a 6-layer stack of BN in Ab Ca Bc Ca Ab Bc stacking (stacking sequence read from the bottom up, capital letters denote anions) was studied in rev-vdW-DF2 (remark: not checked against measurements), where its V_2 − V_1 (mean electrostatic potential at each layer's atoms, layers numbered from the bottom) equals -108.0 mV, its V_3 − V_2 (mean electrostatic potential at each layer's atoms, layers numbered from the bottom) equals -134.9 mV, its V_4 − V_3 (mean electrostatic potential at each layer's atoms, layers numbered from the bottom) equals 136.8 mV, its V_5 − V_4 (mean electrostatic potential at each layer's atoms, layers numbered from the bottom) equals 139.9 mV and its V_6 − V_5 (mean electrostatic potential at each layer's atoms, layers numbered from the bottom) equals 108.0 mV.